| crystal | case | theory | remark | energy of the transition state relative to the gas-phase reactant [eV] |
|---|---|---|---|---|
| reaction HI* → H* + I* on Ru(0001) precovered with 1.3 hfac per nm² | 1.59 nm² cell, hfac: hexafluoroacetylacetonate | rev-vdW-DF2 | this method missed its lab check on clean surfaces' barriers; any barrier to entering the layer is left out; the saddle is mainly another motion than the bond's breaking | -0.96 |
| the reaction Ir(Me-amd)(CO)2* → Ir(CH3NC(CH3)NCH2)(CO)2* + H* on Ir(111) precovered with 5.6 CO per nm² | 1.61 nm² cell, Me-amd: N,N'-dimethylacetamidinate | r2SCAN+rVV10//rev-vdW-DF2 | the same calculation in rev-vdW-DF2 missed its lab check on clean surfaces' barriers; any barrier to entering the layer is left out | -2.43 |
| reaction HCOOH* → HCO* + OH* on Rh(211) precovered with 1.7 hfac per nm² | 1.78 nm² cell, hfac: hexafluoroacetylacetonate | r2SCAN+rVV10//rev-vdW-DF2 | the same calculation in rev-vdW-DF2 missed its lab check on clean surfaces' barriers; the layer has a lower arrangement that the search missed; the search may have missed a lower arrangement of the layer; any barrier to entering the layer is left out; the slab's lower magnetic state isn't used | -0.58 |
| loss of one H atom from adsorbed SiH(CH3)3 to the Mo(110) surface, leaving Si(CH3)3* and H*, at a bromine precoverage of 5.3 atoms per nm² | surface cell area 1.12 nm² | rev-vdW-DF2 | this method missed its lab check on clean surfaces' barriers; the layer rearranges into a higher form than its reference, and a lower one may exist; any barrier to entering the layer is left out | -0.29 |